With r²SCAN, we obtain for a two-dimensional crystal of ordered Hf₀.₅Zr₀.₅Se₃ a frequency of the highest optical mode at Γ in the computed cell of 307.5 1/cm and a mixing energy relative to isostructural ZrSe₃ and HfSe₃ sheets of 0.332 meV atom⁻¹.

Calculations on TlIn₃S₄ (I-42m, #121) with PET-OMat-S (machine-learned potential) yield a frequency of the highest optical mode at Γ in the computed cell of 301.5 1/cm.

With PBE+D3(BJ), we obtain for ordered Hf₀.₅Zr₀.₅Cl₄ (P2, #3) a frequency of the highest optical mode at Γ in the computed cell of 393.4 1/cm and a mixing enthalpy with respect to P2/c HfCl₄ and P2/c ZrCl₄ of -0.125 meV atom⁻¹.

Calculations on ordered Al₀.₅Ga₀.₅Sb (P-4m2, #115) with PET-OMat-S (machine-learned potential) yield a frequency of the highest optical mode at Γ in the computed cell of 318.8 1/cm and a mixing enthalpy with respect to F-43m GaSb and F-43m AlSb of 1.929 meV atom⁻¹.

With MACE-MPA-0 (machine-learned potential), we obtain for AlIn2GaTe2Se2 (C2) a frequency of the highest optical mode at Γ in the computed cell of 212.1 1/cm.

Calculations on ordered InSb₀.₂₅As₀.₇₅ (P-43m, #215) with r²SCAN (remark: doubtful) yield a frequency of the highest optical mode at Γ in the computed cell of 201.9 1/cm.

With SevenNet-l3i5 (machine-learned potential), we obtain for BaPb₃S₄O₁₂ (Pm, #6) a frequency of the highest optical mode at Γ in the computed cell of 931.6 1/cm and a mixing enthalpy with respect to Pnma PbSO₃ and Pnma BaSO₃ of -2.679 meV atom⁻¹.

Calculations on Ag₂Ga₂SeS₃ (C2, #5) with GGA-PBEsol yield a frequency of the highest optical mode at Γ in the computed cell of 344.7 1/cm and a mixing enthalpy with respect to I-42d AgGaS₂ and I-42d AgGaSe₂ of 3.265 meV atom⁻¹.

With rigid-ion Morse (force field), we obtain for CoTiO₃ (R-3, #148) a frequency of the highest optical mode at Γ in the computed cell of 789.5 1/cm.

With GGA-PBEsol, we obtain for YSiGeTaO₈ (I-4, #82) (remark: doubtful) a frequency of the highest optical mode at Γ in the computed cell of 829.4 1/cm.

Calculations on CuPt-ordered GaP₀.₅As₀.₅ (R3m, #160) with PET-OMat-S (machine-learned potential) yield a frequency of the highest optical mode at Γ in the computed cell of 357.3 1/cm.

Calculations on HfSn₃S₈ (P-3m1, #164) with rVV10 yield a frequency of the highest optical mode at Γ in the computed cell of 318.2 1/cm and a mixing enthalpy with respect to P-3m1 HfS₂ and P-3m1 SnS₂ of 46.73 meV atom⁻¹.

With GGA-PBE, we obtain for Na₂SeO₄ (Fddd, #70) a frequency of the highest optical mode at Γ in the computed cell of 834.4 1/cm.

Calculations on ScInF6 (R-3) with r²SCAN yield a frequency of the highest optical mode at Γ in the computed cell of 618.6 1/cm and a mixing enthalpy with respect to R-3c InF₃ and R-3c ScF₃ of 1.135 meV atom⁻¹.

With r²SCAN, we obtain for GaAlInB₅N₈ (Pm, #6) a frequency of the highest optical mode at Γ in the computed cell of 1242 1/cm.

Calculations on MgZn₂As₂P₄ (P-42m, #111) with PET-MAD-S 1.6 (machine-learned potential) yield a frequency of the highest optical mode at Γ in the computed cell of 356.9 1/cm.